aniline adsorbed on a free monolayer of MoS2, coverage 0.72 per nm², intact
functional: r²SCAN+rVV10
closest nonbonded contact between adsorbate C and surface S: 3.38 Å